First-principles data

crystal	case	method	remark	result
OH adsorbed on aminated monoclinic HfO2(001), with 3.8 bridging NH2 and 3.8 bridging OH per nm²	coverage 0.95 per nm², intact	rev-vdW-DF2//r2SCAN+rVV10	not checked against measurements; the surface is metastable, as it has a lower form	binding energy to the surface (negative if bound) -1.71 eV
CO adsorbed on an α-cristobalite SiO<sub>2</sub>(101) slab carrying 4.9 Si-CH<sub>3</sub> per nm²	coverage 0.61 per nm², intact	r2SCAN+rVV10	not checked against measurements; at best metastable, as a reacted form is lower in r2SCAN+rVV10	binding energy to the surface (negative if bound) -0.12 eV
Rh(MeCp)(chd) adsorbed on Rh(111)	chd: 1,3-cyclohexadiene	rev-vdW-DF2	this method missed its lab check	ΔE<sub>ads</sub> (negative for stable adsorption) -1.35 eV; formation energy with Rh(s), CH<sub>4</sub>(g) and H<sub>2</sub>(g) as reference states 11.73 eV
PH<sub>3</sub>* on bixbyite In<sub>2</sub>O<sub>3</sub>(111) fluorinated with 3.4 bridging F per nm²	coverage 0.56 per nm², intact	r2SCAN+rVV10	not checked against measurements	binding energy to the surface (negative if bound) -0.85 eV